| Compound | Space group | Case | Method | Result |
|---|---|---|---|---|
| PtAgCu3 | I4mm | neutral Pt vacancy, 45-atom cell | r²SCAN | density of states within about 0.4 eV of the Fermi level 0.350 states/eV per atom |
| Pd2Co5Fe3 | P3m1 | Al at the Fe position (site 3 of 3), Al doping level: 16.7% | GGA-PBEsol | density of states within about 0.4 eV of the Fermi level 1.199 states/eV per atom; spin polarisation near the Fermi level -45.52 %; net spin moment of the cell 29.95 μB; largest spin moment on one atom 2.685 μB |
| Ga2Mn | P4/mmm | - | PBEsol+SOC | density of states within about 0.4 eV of the Fermi level 0.548 states/eV per atom; largest spin moment on one atom 1.686 μB; largest orbital moment on one atom, in size 0.005 μB |
| Co9Mg2Ca | R-3m | neutral Mg on the Co site (site 2 of 3), supercell of 36 atoms | optPBE-vdW | density of states within about 0.4 eV of the Fermi level 1.186 states/eV per atom; spin polarisation near the Fermi level -60.67 %; net spin moment of the cell 35.71 μB; largest spin moment on one atom 1.559 μB |
| Nb2Ta3V2C7 | R3m | O at the C position (site 3 of 7), O doping level: 4.76% | HSE | density of states within about 0.4 eV of the Fermi level 0.282 states/eV per atom |
| HfPo | P63/mmc | (11-20) surface plane, 9.3 Å thick | GGA-PBEsol | density of states within about 0.4 eV of the Fermi level 0.627 states/eV per atom |
| Pt5Rh6Ta | Cmmm | Au at the Pt position (site 2 of 3), 1/15 substitution | GGA-PBEsol | density of states within about 0.4 eV of the Fermi level 1.139 states/eV per atom |
| WV8 | I4/mmm | Nb at the vanadium position (14-fold site), 1/24 substitution | GGA-PBEsol | density of states within about 0.4 eV of the Fermi level 1.429 states/eV per atom |
| LiSr2RuO6 | Fm-3m | - | r²SCAN | density of states within about 0.4 eV of the Fermi level 0.488 states/eV per atom |
| GaAuNi2 | P4/mmm | neutral vacant Au site, supercell of 32 atoms | HSE | density of states within about 0.4 eV of the Fermi level 0.364 states/eV per atom |
| PdSrSb | P63/mmc | (11-20) surface plane, 6.7 Å thick | HISS | density of states within about 0.4 eV of the Fermi level 0.578 states/eV per atom |
| NaCl-type indium monotelluride | - | Bi at the In position, 1/16 substitution | HSE12s | density of states within about 0.4 eV of the Fermi level 0.406 states/eV per atom |
| ZnPd14As | Amm2 | - | GGA-PBEsol | density of states within about 0.4 eV of the Fermi level 1.175 states/eV per atom |
| Sn4GeSi7 | Cm | neutral vacant Sn site (site 4 of 4), supercell of 36 atoms | r²SCAN | density of states within about 0.4 eV of the Fermi level 0.100 states/eV per atom |
| InRhIrTi | I-4m2 | Sc at the Ti position, 1/8 substitution | r²SCAN | density of states within about 0.4 eV of the Fermi level 0.295 states/eV per atom |
| MnCaAsH | P4/nmm | neutral vacant H site, supercell of 32 atoms | r²SCAN | density of states within about 0.4 eV of the Fermi level 0.372 states/eV per atom; spin polarisation near the Fermi level -23.56 %; net spin moment of the cell 35.17 μB; largest spin moment on one atom 4.208 μB |